DFT results

cubic CaO(100)/ε-GaSe(0001)
functional: r2SCAN+rVV10 with HSE06 band edges
valence band offset of CaO with respect to GaSe: 0.431 eV
conduction band offset of CaO with respect to GaSe: 3.96 eV

cubic SrSe(100) covered by tetragonal LaCuOS(001)
functional: r2SCAN+rVV10
ideal work of separation: 0.932 J m⁻²
shortest film–substrate distance: 2.41 Å
interface dipole (ID): 0.908 eV

orthorhombic BaBr$_{2}$(001) covered by hexagonal Ru(0001)
functional: r2SCAN+rVV10
remark: this method failed a lab check: work of separation
ideal work of separation: 0.739 J m⁻²

antifluorite Ir$_{2}$P(111) covered by hexagonal TaS$_{2}$(0001)
functional: r2SCAN+rVV10
ideal work of separation: 1.64 J m⁻²
shortest film–substrate distance: 2.33 Å
V$_{CPD}$: 1.11 eV